We ran r2SCAN+U on Sc$_{2}$V$_{3}$O$_{8}$ (P$\bar{1}$, triclinic) and found that its largest atomic moment is 1.48 μB, its magnetisation is 0.00 T and its lead of parallel spins over the best other order is -15 meV per magnetic atom.
We ran r2SCAN meta-GGA on Ti$_{3}$Re$_{2}$Ag (P4/mmm, tetragonal) and found that its surface energy of the lowest termination of the easiest face is 1.00 J/m² and its work function of the lowest termination of the easiest face is 3.97 eV.
We ran r2SCAN meta-GGA on MgHg2CdSe4 (I-42m) and found that its formation energy is -0.68 eV/atom.
When a Se interstitial (Se$_{\mathrm{i}}$) in ZrNi$_{2}$Si$_{2}$ (I4/mmm, tetragonal) is calculated with r2SCAN meta-GGA, the volume that one added Se atom takes up is 26.2 Å³ and the change of the cell's net moment with one Se atom added is 0.00 μB.
When ZnNi$_{2}$O$_{4}$ (I4$_{1}$/a, tetragonal) is calculated with r2SCAN+U, the shear modulus is 69 GPa and the Young's modulus is 185 GPa.
When a (100)-oriented surface of HoMnO$_{3}$ (holmium manganite) (Pnma, orthorhombic) is calculated with r2SCAN+rVV10 (remark: 4f levels left out), the semilocal electron affinity is 3.74 eV and the semilocal ionisation energy is 4.59 eV.
We ran r2SCAN+rVV10 on PrNiIn4 (Cmcm) and found that its elongation of the equilibrium shape is 1.02, its flatness of the equilibrium shape is 1.04, its share of the equilibrium shape on its main form of face is 42 %, its mean surface energy of the equilibrium shape is 1.08 J/m², its formation energy of a 5 nm particle is -0.293 eV per atom and its sphericity of the equilibrium shape is 0.95.
We ran r2SCAN meta-GGA on HfGa$_{8}$C$_{7}$ (R$\bar{3}$m, rhombohedral) and found that its shear modulus is 118 GPa and its Young's modulus is 283 GPa.
When Y2N (R-3m) is calculated with r2SCAN meta-GGA, the magnetic moment is 0.00 μB/atom.
When lithium lutetium phosphide (Li3LuP2) (No. 164) is calculated with r2SCAN+rVV10, the density is 4.64 g/cm³, the energy above competing phases is 4 meV/atom and the cohesive energy is 3.89 eV/atom.
Experimentally, SrSiO3 (C2/c) has a density of 3.65 g/cm³ (monoclinic). We ran r2SCAN meta-GGA on α-strontium metasilicate and found that its density is 3.65 g/cm³, its energy above competing phases is -57 meV/atom and its cohesive energy is 6.27 eV/atom.
We ran r2SCANh on Cu16Zn8Ge8OS31 (Cm) and found that its magnetic moment is 0.00 μB/atom.
When the (100) surface of TiRh3Zn2 (Cmmm) is calculated with r2SCAN+rVV10, the work function is 4.75 eV.
When a neutral Te vacancy in ScGeTe4 (Cmc21) (Te-rich) is calculated with r2SCAN+D4, the formation energy is 0.73 eV.
When a (100)-oriented surface of Ag$_{2}$TeSe$_{3}$ (Cc, monoclinic) is calculated with r2SCAN+rVV10, the surface energy is 0.55 J/m2.
When Be$_{2}$Ge$_{2}$AsP$_{3}$ (C2, monoclinic) is calculated with r2SCAN meta-GGA, the static permittivity that screens a point charge is 11.1.